Σ11 [1-10] (995)_1/(-3 -3 13)_2 asymmetric tilt boundary in an fcc Rh bicrystal / r²SCAN (remark: not checked against measurements; a lower structure may exist; the work of separation may be too high; may not be converged; may depend on the cell's size) / work of separation 4.16 J/m²
rutile TiO2 with 2 Ti replaced by Nd and 1 oxygen vacancy in a supercell of 8 formula units, stress-free P1 structure, lowest-energy arrangement identified / GGA-PBEsol (remark: not checked against measurements; the rutile cell is partly reconstructed) / lowest zone-center optical phonon (23-atom cell, no LO-TO splitting) 94 cm-1 / highest zone-center optical phonon (23-atom cell, no LO-TO splitting) 837 cm-1